r2SCAN+rVV10 on rescaled rev-vdW-DF2 geometries gives one Zr_Ti substitutional defect at 4.2 Å depth under the TiN(100) surface (remark: the same calculation in rev-vdW-DF2 missed its lab check on pure metals) a substitution energy (Zr taken from solid Zr, Ti returned to solid Ti) of 0.56 eV.
r2SCAN molecular dynamics predicts that the recoil ejection of Al from the surface of AlN(10$\bar{1}$0) with one F on each top Al and one H on each top N (individual trajectory of aluminum recoiling perpendicularly outward from 2.45 Å below the slab's highest atom, initial kinetic energy 23.61 eV, 4 Al–N bonds to the surface, 0 K, 0.93 nm² cell) has a force pulling the Al back (at 4.21 fs) of 6.11 eV/Å, a force pulling the Al back (at 8.71 fs) of 4.85 eV/Å, a force pulling the Al back (at 12.7 fs) of 4.62 eV/Å, a force pulling the Al back (at 17.81 fs) of 5.45 eV/Å, a force pulling the Al back (at 23.41 fs) of 4.73 eV/Å and a force pulling the Al back (at 28.55 fs) of 4.49 eV/Å.
r2SCAN on HSE06 geometries predicts that the H$_{\mathrm{i}}$–La$_{\mathrm{Hf}}$ pair in HfO$_{4}$Si (No. 141) (charge +2, spin 1, about C1 symmetry, nucleus: O with 1 Si at 1.66 Å and 2 Hf at 2.20 to 2.31 Å, 7.76 Å from the atom with the most spin) (remark: the defect's images may have set the spin's place; the sign means little, as η is near 1) has a quadrupole coupling eQVzz/h of ¹⁷O of -4.32 MHz.
PBEsol on r2SCAN+rVV10 geometries gives a polar o-phase (Pca21) Hf$_{0.5}$Zr$_{0.5}$O$_{2}$ (111) film with 6 layers of metal ions and vacuum on both sides (polar axis c, Hf and Zr in alternate planes, with 1 × (OH⁻ added on the positive face and H⁺ added on the negative face), doped with 2 Y for Hf and 1 O vacancy per 45 Å² cell, dopants in the outermost cation layer at the polarization's positive face) (remark: the same calculation in r2SCAN+rVV10 missed its lab check; includes a lasting rearrangement of the host; the doped film is only metastable with the dopants in the middle) a segregation energy from the film's middle (negative if favorable) of -1.092 eV per Y.
harmonic transition-state theory on r2SCAN+rVV10//rev-vdW-DF2 gives the reaction AlH3(N(CH3)3)* → AlH2(N(CH3)3)* + H* on Al/Ir-terminated IrAl(110) precovered with 6.8 Cl per nm² (slab area 1.02 × 10⁻¹⁴ cm² per cell) (remark: the same calculation in rev-vdW-DF2 missed its lab check on clean surfaces' barriers; it may split as it lands; the saddle has no imaginary mode on a rigid slab; may be too fast, as any rise to the separated fragments isn't counted) a log10 of the forward rate constant in s⁻¹ (200 °C) of 11.6, a log10 of the forward rate constant in s⁻¹ (300 °C) of 11.8 and a log10 of the forward rate constant in s⁻¹ (400 °C) of 11.9.
rev-vdW-DF2 predicts that an adlayer of MoCp on Si-terminated Mo5Si3(110) (slab area 1.68 × 10⁻¹⁴ cm² per cell) (remark: at best metastable in rev-vdW-DF2; a forced packing, past saturation) has a work function (5.4 per nm²) of 4.02 eV and a mean Bader charge per adsorbate (5.4 per nm²) of 0.08 e.
r2SCAN with HSE06 band edges gives a S$_{\mathrm{P}}$ center in Al$_{3}$GaP$_{4}$ (No. 215) (ordered alloy) (remark: a further charge may be stable; this method missed its lab check) a highest stable charge of 1 e and a lowest stable charge of 0.00 e.
HISS predicts that an Ag$_{\mathrm{Ga}}$ center in CuAu-I ordered As$_{2}$GaIn (overall spin moment 1 μB when the defect charge is -1, 0 μB when it is -2) (remark: such values missed their lab check) has an emission width at 0 K (electron capture at charge -1) of 0.10 eV and an emission width at 0 K (hole capture at charge -2) of 0.09 eV.
dielectric-dependent range-separated hybrid r2SCAN gives the Ta_Mo defect in freestanding single-layer 2H-MoS$_{2}$ at −2% biaxial strain (remark: depends on the cell's size; a charge is only barely stable; such values missed their lab check) a transition level above valence band (+1/0) of 0.09 eV, a transition level below conduction band (+1/0) of 2.93 eV and a transition level relative to the vacuum level (+1/0) of -6.49 eV.
PBE0-D3(BJ)//ωB97X-D3(BJ) predicts that the gas-phase dissociative ionization e⁻ + SnCl2(NMe2)2 → SnCl2(NMe2) + NMe2⁺ (rearranged) + 2 e⁻ (remark: not checked against measurements) has a thermochemical threshold energy at 0 K of 7.84 eV.
r2SCAN+rVV10 predicts that the band of the bend of CH bonded to two C and Ru (the 5th highest in wavenumber of 6 such; 2 modes per cell) at the reacting site after the step Si-H* + RuCp2 → Si-Ru(C5H5)* + CpH on H–Si(100)(2×1) with one Si–H bond per dimer atom (computational cell 1.2 nm² in area) (remark: not checked against measurements; the product may have lower forms) has an infrared intensity (per cell, field normal to the surface) of 0.1 km/mol.
r²SCAN predicts that a Zn atom (neighbours O at 1.85, 1.87 and 2.04 Å; nearest metal Zn at 2.87 Å; 2.71 Å from the defect) at an O vacancy holding one H (charge 0; as H on metal; the missing O was bonded to 4 Zn; nearest metals Zn at 1.9 Å, Zn at 2.1 Å, Zn at 2.1 Å, Zn at 2.7 Å and Zn at 3.3 Å) in amorphous ternary oxide containing indium and zinc in a mole ratio of 1 to 3 (remark: a learned potential made the glass; the structure isn't a minimum in HSE06; it may ionize in a larger cell; this form is never the stable one in HSE06) has a net s spin on the atom (in its PAW sphere) of 0.021 electrons, a net p spin on the atom (in its PAW sphere) of 0.033 electrons and a net d spin on the atom (in its PAW sphere) of 0.014 electrons.
DD-PBE0 gives H interstitial in amorphous In-Al-Zn-O (In:Al:Zn = 3:1:2) (Δμ = 0 relative to ½H$_{2}$, E$_{F}$ = CBM, sample 6 with 154 atoms) (remark: a learned potential made the glass; the activation energy is too high, to judge by measurements on In-Ga-Zn oxides) a lowest formation energy plus long-range migration barrier (charge +1) of 0.53 eV.
r2SCAN+rVV10 gives Cd adatom on free-standing single-layer 1T-PtSe$_{2}$ with a V_Pt monovacancy (relaxed adsorption geometry, approach from above) (remark: this method missed its lab check) a height above the sheet's mid-plane of 3.26 Å.
RPBE//r2SCAN+rVV10 gives the etch step (*O)Si(OH)3 + H2O(g) → *OH + Si(OH)4(g) (H2O breaking the last Si-O back bond, with a neighbouring group of the surface as the proton's relay; once the site has reacted with 1 H2O) on OH-terminated a-SiO$_{2}$, 4.1 OH/nm² (site with one Si atom initially bonded to four O atoms (1.61, 1.62, 1.63, 1.64 Å), 1.45 nm² surface cell) (remark: not checked against measurements; one patch of a glass that a learned potential made; one site of one small amorphous model; the surface is metastable, as it has a lower form) an adsorption energy before reaction (negative if bound) of -0.36 eV.
PBEsol on r2SCAN geometries predicts that the recoil ejection of I from the surface of initially bare Cu(111), then modified (added I: 1.5 per nm²) (kick along the outward normal to the I atom, which has 3 I-Cu bonds to the surface and is outermost, 0.66 nm² cell at 0 K) (remark: the same calculation in r2SCAN missed its lab check on differences between elements' cohesive energies) has a frozen-atom removal energy (to take neutral I far away with every atom frozen) of 3.12 eV.